Computed values

Formula	Functional	Remark	std. dev. of the charge-state transition level ε(+1/0) over sites [eV]	std. dev. of the charge-state transition level ε(0/-1) over sites [eV]	Standard deviation across defect sites of the +1/0 thermodynamic transition level measured from the valence band edge [eV]	Standard deviation across defect sites of the 0/-1 thermodynamic transition level measured from the valence band edge [eV]
N on O's site in amorphous InGaZnO4 of low density (5.53 g/cm³)	r2SCAN	a learned potential made the glass; not checked against measurements, and a related check on crystals missed; a single hole may be bound too weakly	0.48	0.24	0.51	0.26